Formula	System	Theory	Result
non-polar orthorhombic (Pbcn) Hf0.5Zr0.5O2 with La on 3.12% of the cation sites and F on 1.56% of the anion sites	stress-free, one quasi-random Zr16Hf15LaO63F cell	r²SCAN+rVV10	mean net Bader charge of La 2.19 e; mean net Bader charge of Hf 2.74 e; mean net Bader charge of Zr 2.70 e; mean net Bader charge of O -1.36 e; mean net Bader charge of F -0.82 e
(La,Gd):Hf₀.₅Zr₀.₅O₂, tetragonal P42/nmc, 6.25% La plus 6.25% Gd cation-site substitution with compensating vacancies on 3.12% of O sites	σ = 0, single SQS configuration, Hf₁₄Zr₁₄La₂Gd₂O₆₂	r²SCAN+rVV10	mean net Bader charge of La 2.15 e; mean net Bader charge of Hf 2.73 e; mean net Bader charge of Zr 2.69 e; mean net Bader charge of Gd 2.22 e; mean net Bader charge of O -1.36 e
antipolar Pbca-HfO₂ with 12.5% of the host cations replaced by lanthanum and 3.12% of the oxygen sites left vacant to compensate	epitaxial constraint: polar phase (001), biaxial strain -2%, orientation of lowest energy for this phase, 1 SQS, Hf₂₈La₄O₆₂	r²SCAN+rVV10	mean net Bader charge of La 2.15 e; mean net Bader charge of Hf 2.71 e; mean net Bader charge of O -1.36 e
lanthanum- and tantalum-codoped HfO₂, space group Pbcn (No. 60), cation-site fractions 6.25% La and 6.25% Ta	epitaxial constraint: polar phase (001), biaxial strain -2%, orientation of lowest energy for this phase, 1 SQS, Hf₂₈La₂Ta₂O₆₄	r²SCAN+rVV10	mean net Bader charge of La 2.17 e; mean net Bader charge of Hf 2.73 e; mean net Bader charge of Ta 3.04 e; mean net Bader charge of O -1.36 e